crystal, space group, case, theory, remark, result
solid Eu(diglyme)(hfac)3, -, "molecular crystal, space group P21/c, 4 formula units per primitive cell, an ordered model of a disordered crystal", rev-vdW-DF2, this method missed its lab check on differences between like compounds; this functional's sublimation energies depend on the pseudopotentials, E_sub (no ZPE or thermal corrections) 152.2 kJ mol⁻¹; Δ_subH at 298 K (approximated by static Δ_subE − 2RT) 147.3 kJ mol⁻¹; E(unrelaxed isolated molecule) − E(crystal per molecule) 171.9 kJ mol⁻¹; energy change upon gas-phase geometry optimization of a molecule extracted from the crystal -19.7 kJ mol⁻¹
"SiO₂(101) (α-cristobalite, 4.9 single silanols/nm²)", -, "band of the twist of CH2 bonded to C and N (one mode per cell) at the reacting site before the step O-Hf(NEtMe)(OH)2* + H2O → O-Hf(OH)3* + HNEtMe (earlier: Hf(NEtMe)4 binds at O-H and loses NEtMe as HNEtMe, then H2O replaces the grafted group's NEtMe with OH, releasing HNEtMe (twice)), 1.6 nm² cell", GGA-PBEsol, such values missed their lab check in r2SCAN+rVV10, harmonic wavenumber 1283 cm⁻¹
gaseous RhCl(PF3), -, name: chloro(trifluorophosphine)rhodium, binary-encounter-Bethe (BEB) theory on G0W0 levels//ωB97X-D3(BJ), not checked against measurements; a ground state's spin is unsure, electron-impact TICS at 70 eV 14.9 Å²; electron-impact TICS at 100 eV 15.0 Å²; electron-impact TICS at 200 eV 12.7 Å²; electron-impact TICS at 500 eV 7.87 Å²; electron-impact TICS at 1000 eV 4.89 Å²
HCl* → Cl* + H* on Si-terminated tetragonal WSi₂(112) with 7.2 preadsorbed N atoms per nm², -, 1.24 nm² cell, RPBE//rev-vdW-DF2, not checked against measurements; the surface itself rearranges; an adsorbed state may be short-lived, ΔE_rxn (species adsorbed separately) -1.74 eV
CHCCHCHCHO* dissociation to CHCCHCHCO* + H* at the (111) surface of platinum, -, -, harmonic transition-state theory on rev-vdW-DF2, this method missed its lab check on barriers, "200 °C forward rate constant, log10(k/s⁻¹) 9.9; 300 °C forward rate constant, log10(k/s⁻¹) 10.5; 400 °C forward rate constant, log10(k/s⁻¹) 10.9; log10 of the reverse rate coefficient in s⁻¹ per surface site at 300 °C, for unit coverages of the reacting species 3.0; reactive sticking coefficient at 300 °C (log10) 0.0"
Ge vacancy with added 4 H near the interface of pseudomorphic Si0.5Ge0.5 on Si(001), -, 3.5 Å into the Si0.5Ge0.5 from interface 1, HISS, one site in one model; shallow levels aren't counted, charge state stable throughout the band gap of Si₀.₅Ge₀.₅ 0.00 e
NiSi₂ (nickel silicide), Fm3̄m, "substitutional Sc impurity at the Ni site, rich limits set by the pure elements or spontaneous vacancies, ignoring other compounds", PBEsol on r2SCAN geometries, not checked against measurements, dissolution energy of Sc from bulk Sc (Ni-rich) 3.25 eV; dissolution energy of Sc from bulk Sc (Si-rich) 1.89 eV
"TaN(101̄1) surface reaction Ta(CH₃)₂(NH₂)Cl₂* → Ta(CH₃)₂(NH)Cl₂* + H* (ε phase, N-terminated slab)", -, -, harmonic transition-state theory on optB88-vdW//rev-vdW-DF2, "the same calculation in rev-vdW-DF2 missed its lab check on barriers; the barrier may be far too high, as the path may not begin at the reactant's lowest pose", "log10 of the reverse rate coefficient in s⁻¹ per surface site at 300 °C, for unit coverages of the reacting species -5.2"
wurtzite BeO, P6₃mc, "interstitial Hf diffusion, path: the lowest for long-range travel within one plane, charge +2", HSE, not checked against measurements, migration barrier 2.21 eV
the reaction AlH(CH3)2* → AlH(CH3)* + CH3* on Al/Sc-terminated Al3Sc(111) precovered with 8.6 CH3 per nm², -, 1.16 nm² cell, rev-vdW-DF2, "this method missed its lab check on clean surfaces' barriers; the layer rearranges into a higher form than its reference, and a lower one may exist", reverse reaction barrier with respect to separately adsorbed products 0.46 eV
SiFCH₃* → SiCH₃* + F* on Si-terminated HfSi(210) (b < c < a), -, -, RPBE//rev-vdW-DF2, not checked against measurements, ΔE_rxn (species adsorbed separately) 0.05 eV
single Mn adatom on 3% biaxially tensile-strained Cu(100), -, -, r2SCAN+rVV10, -, energy change when the adatom swaps with a surface atom -0.143 eV
SiClI* dissociation to SiI* + Cl* on the Ti₅Si₃(0001) surface exposing both Si and Ti, -, -, harmonic transition-state theory on optB88-vdW//rev-vdW-DF2, "the same calculation in rev-vdW-DF2 missed its lab check on barriers; the program warned about an electronic state; no saddle, and the path may rise further", "200 °C forward rate constant, log10(k/s⁻¹) 10.6; 300 °C forward rate constant, log10(k/s⁻¹) 11.0; 400 °C forward rate constant, log10(k/s⁻¹) 11.3; log10 of the reverse rate coefficient in s⁻¹ per surface site at 300 °C, for unit coverages of the reacting species 2.9"
4H-SiC, -, "substitutional As impurity at the Si site adjacent to a substitutional N impurity at the C site, in its lowest form at each charge", HSE, the pair may not be bound; not checked against measurements, "P_min (q = +2, EF at VBM), lowest principal value of the elastic dipole tensor Pij (P > 0 for expansion) -6.5 eV; elastic dipole P_mid (intermediate eigenvalue, positive for outward expansion of the crystal), charge +2, EF = VBM 2.4 eV; largest elastic dipole eigenvalue at charge +2, Fermi energy at the valence-band maximum (positive if the lattice expands) 2.9 eV"
reaction Ru(Me-amd)2(CO)2* → Ru(CH3NC(CH3)NCH2)(Me-amd)(CO)2* + H* on Al-terminated RuAl(100) precovered with 1.9 Me-amd per nm², -, "1.61 nm² cell, Me-amd: N,N'-dimethylacetamidinate", rev-vdW-DF2, this method missed its lab check on clean surfaces' barriers; any barrier to entering the layer is left out, ETS − E(gas-phase reactant) -0.61 eV
bromine at the coincidence-lattice interface between the (111) face of Cu and the (0001) face of Ru, -, "most stable site, one solute atom per 0.72 nm², matched at 13:12 surface cells, rotated by 16.1°, Ru strained by -2.7% and -2.7%", r²SCAN, "an idealized interface, with no sites tried inside the Ru", r_min(Br–Ru) measured from the solute 2.48 angstrom; r_min(Br–Cu) measured from the solute 2.58 angstrom; Bader partial charge of the Br impurity atom -0.42 e; V_Vor(Br solute) 13.7 Å³
In-Ga-O in the amorphous phase (In:Ga at. ratio 3:1), -, "In atom (bonded to 6 O; 3.50 Å from the defect) at an O vacancy (charge 0; the missing O was bonded to 4 In; nearest metals In at 1.8 Å, In at 2.0 Å, In at 2.4 Å, In at 2.6 Å and In at 3.3 Å)", r²SCAN, not checked against measurements; a learned potential made the glass; it may ionize in a larger cell; with the core hole its sign may differ, "In 1s BE shift (initial state only) vs. mean In BE of the defect-free film 0.04 eV; ΔEB(In 1s, initial state) with respect to the same site in the defect-free cell 0.01 eV"
a-In–Ga–Zn–O with cation ratio In:Ga:Zn = 1:4:1, -, "Ga atom (bonded to 4 O; to 5 O without the defect; 3.70 Å from the defect) at an O vacancy holding one H (charge -1; as H on metal; the missing O was bonded to 3 Ga; nearest metals Ga at 1.5 Å, Ga at 2.1 Å, Ga at 2.4 Å, Ga at 3.7 Å and Ga at 3.8 Å)", LAK on r2SCAN geometries, "such values missed their lab check; a learned potential made the glass; metals trap two of the electrons, and in HSE06 such forms are almost never as stable as charge +1; the sign means little, as η is near 1", ⁷¹Ga C_Q 18.7 MHz
decomposition of surface-bound HCOOH to surface-bound COOH and H on Mo(321) with 7.2 coadsorbed Cl atoms per nm², -, 1.11 nm² cell, rev-vdW-DF2, "this method missed its lab check on clean surfaces' barriers; the barrier may be too high, as the path starts above the reactants' lowest state; any barrier to entering the layer is left out", ETS − E(gas-phase reactant) -0.48 eV
gaseous MoO2(OH)2, -, name: dihydroxodioxomolybdenum, G0W0@ωB97X-D3(BJ)//ωB97X-D3(BJ), not checked against measurements, "vertical ionization energy from occupied level 7 (counted from the HOMO, degenerate levels as one) 15.0 eV; vertical ionization energy from occupied level 8 (counted from the HOMO, degenerate levels as one) 18.0 eV; vertical ionization energy from occupied level 9 (counted from the HOMO, degenerate levels as one) 28.5 eV; vertical ionization energy from occupied level 10 (counted from the HOMO, degenerate levels as one) 31.4 eV"
HfHNF* dissociation to HfNF* + H* on the HfN(100) surface exposing both Hf and N, -, -, r2SCAN+rVV10//rev-vdW-DF2, the same calculation in rev-vdW-DF2 missed its lab check, "intrinsic activation energy of the surface step, from the adsorbed reactant 0.96 eV"
amorphous InGaZnO4 with 6.9 OH per nm², -, "surface In atom (bonded to 4 O, and to O of the adsorbate; 0.7 Å below the adsorbate-free surface's top heavy atom) beside the adsorbed product of the step O-In(acac)2* + H2O → O-In(OH)(acac)* + Hacac (earlier: In(acac)3 binds at O-H and loses acac as Hacac), coverage 0.86 per nm²", r2SCAN ΔSCF on r2SCAN+rVV10 geometries, "its lab check passed, but had no case like this; one small patch, and a learned potential made the glass; the surface is metastable, as it has a lower form; the product may have lower forms", ΔBE(In 3d5/2) vs. the substrate peak 0.05 eV; initial-state In 3d5/2 chemical shift referenced to the substrate signal -0.33 eV; final-state contribution to the In 3d5/2 core-level shift relative to the substrate peak 0.38 eV
FE Hf₀.₅Zr₀.₅O₂(111) (Pca2_1) between (111)-oriented rhodium plates with no voltage across them, -, "6 cation planes thick, ordered alloy, fcc Rh strained to fit the film, abrupt single-domain model, polarization counted from cubic fluorite, with 1 O added for each outermost cation at its top interface", PBEsol with a finer k-mesh on r2SCAN+rVV10 geometries, not checked against measurements, net energy change on reversing the polarization from down to up -0.50 J/m^2
Ga-Zn-O in the amorphous phase (Ga:Zn at. ratio 5:1), -, "Ga atom (bonded to 4 O; 3.59 Å from the defect) at an O vacancy holding two H (charge 0; as two H on metals; the missing O was bonded to 3 Ga; nearest metals Ga at 1.7 Å, Ga at 1.9 Å, Ga at 2.1 Å, Zn at 2.9 Å and Ga at 3.0 Å)", LAK on r2SCAN geometries, such values missed their lab check; a learned potential made the glass, ⁷¹Ga C_Q 23.2 MHz